First-principles data

amorphous mixed oxide of indium, gallium and zinc in the atomic proportions 3:1:1, O atom (bonded to 2 In and 2 Ga; to 2 In and 1 Ga without the defect; 2.98 Å from the defect) at interstitial H (charge -1; as a hydroxyl; nearest metals Ga at 2.5 Å, In at 2.7 Å, In at 3.0 Å, In at 3.0 Å and In at 3.3 Å)
functional: LAK on r2SCAN geometries
remark: such values missed their lab check; a learned potential made the glass; it may ionize in a larger cell; metals trap two of the electrons, and in HSE06 such forms are almost never as stable as charge +1; includes a lasting rearrangement of the glass
oxygen-17 quadrupolar coupling C_Q: 2.34 MHz

Mg+Zr co-substituted rocksalt GaN (cation-site fractions: 25% Mg, 25% Zr), fully relaxed, single Ga24Mg12Zr12N48 SQS
functional: r2SCAN+rVV10
effective coordination of N atoms: 5.8
average bond length lav of N: 2.172 Å

YAG (YAG) in Ia-3d, Si substitutional on Al (Si_Al), at the 24d position, 4 × O at ⟨d⟩ = 1.77 Å
functional: r²SCAN
remark: this charge state isn't settled
nearest-neighbor Si-O distance (charge state 0): 1.64 Å
off-center distance of the Si dopant, charge state 0: 0.01 Å

InGaZnO4 in the amorphous state, Ga atom (with a share of the trapped electrons; neighbours O at 1.88, 1.93 and 1.97 Å; nearest metal Ga at 3.12 Å; 1.76 Å from the defect) at an O vacancy (charge 0; the missing O was bonded to 1 In and 3 Ga; nearest metals Ga at 1.8 Å, Ga at 2.3 Å, Ga at 2.3 Å, In at 2.4 Å and Ga at 3.6 Å)
functional: HSE06 ΔSCF on r2SCAN geometries
remark: not checked against measurements; a learned potential made the glass; it may ionize in a larger cell
core-electron binding energy shift ΔCEBE of Ga 2p from the Ga mean in the defect-free film: -1.29 eV

dissociative ionization of gaseous W(NH2)3 to W(NH2)2⁺ + NH2 + 2e⁻ by electron impact
functional: CCSD(T)//ωB97X-D3(BJ)
remark: not checked against measurements
thermochemical threshold Eth(0 K): 10.63 eV

an O vacancy near the interface of amorphous HfO2 on amorphous InGa3Zn2O8, 1.0 Å into the amorphous HfO2 from interface 1, at a site bonded to 3 Hf
functional: TASK
remark: one site in one model; one charge is only metastable; the same calculation in HSE06 missed its lab check
defect level (+1/0) above EV of a-InGa3Zn2O8: 3.48 eV

monoclinic hafnium oxide in P2_1/c, C substitutional on O neighboring a S substitutional on O (C_O–S_O), charge state +4, 3-fold coordinated O site, C1 symmetry
functional: PBEsol at r2SCAN's lattice
average distance between the defect C atom and 2 neighboring O atoms: 1.322 Å

MoSi2 film grown by thermal ALD from sequential MoF5 and SiH3Cl exposures, in that order, on Si-terminated tetragonal-phase MoSi2(112), doses: 10 Pa for 2 s then 100 Pa for 10 s, with 5 s purges
functional: a mean-field microkinetic model on optB88-vdW//rev-vdW-DF2 (worse than guessing on published processes)
remark: this model missed its lab check; growth from the precursor alone may be false; saturation is unsure, as dense layers rebuild the surface; unlimited, CVD-like growth from an endless supply of gas, off the film's composition
net growth per cycle of molybdenum at a deposition temperature of 100 °C: 160 atoms/nm²
net growth per cycle of silicon at a deposition temperature of 100 °C: 0.00 atoms/nm²
net growth per cycle of molybdenum at a deposition temperature of 300 °C: 2.2 atoms/nm²
net growth per cycle of silicon at a deposition temperature of 300 °C: 0.028 atoms/nm²
net growth per cycle of molybdenum at a deposition temperature of 400 °C: 1.7 atoms/nm²
net growth per cycle of silicon at a deposition temperature of 400 °C: 0.54 atoms/nm²